First-principles data

Crystal	Symmetry	System	Functional	Remark	Result
rhodium telluride (Rh₃Te₂)	#63	geometry optimized at the r²SCAN level, axis convention a < c < b	LAK	-	ballistic conductance per area (across the (001) plane) 0.391 ×10¹⁵ S/m²; ballistic conductance per area (across the (100) plane) 0.644 ×10¹⁵ S/m²; ballistic conductance per area (across the (010) plane) 0.387 ×10¹⁵ S/m²; ballistic conductance per area (across the (110) plane) 0.623 ×10¹⁵ S/m²; ballistic conductance per area (across the (101) plane) 0.593 ×10¹⁵ S/m²; ballistic conductance per area (across the (011) plane) 0.384 ×10¹⁵ S/m²
Ca3Pd2	R-3	r2SCAN structure	DFT (r2SCAN)	-	ballistic conductance per area (across the (0001) plane) 0.272 ×10¹⁵ S/m²; ballistic conductance per area (across the (10-10) plane) 0.225 ×10¹⁵ S/m²; ballistic conductance per area (across the (11-20) plane) 0.225 ×10¹⁵ S/m²; ballistic conductance per area (across the (10-11) plane) 0.233 ×10¹⁵ S/m²
Mg₂Cu intermetallic	#70	lattice parameters ordered a < b < c	TASK	not checked against measurements	ballistic conductance per area (across the (111) plane) 0.497 ×10¹⁵ S/m²; ballistic conductance per area (mean over all planes) 0.465 ×10¹⁵ S/m²
Nb₃B₃C	#63	geometry optimized at the r²SCAN level, axis convention c < a < b	r2SCAN + spin-orbit coupling	-	ballistic conductance per area (across the (001) plane) 0.506 ×10¹⁵ S/m²; ballistic conductance per area (across the (100) plane) 0.537 ×10¹⁵ S/m²; ballistic conductance per area (across the (010) plane) 0.212 ×10¹⁵ S/m²; ballistic conductance per area (across the (110) plane) 0.534 ×10¹⁵ S/m²; ballistic conductance per area (across the (101) plane) 0.505 ×10¹⁵ S/m²; ballistic conductance per area (across the (011) plane) 0.505 ×10¹⁵ S/m²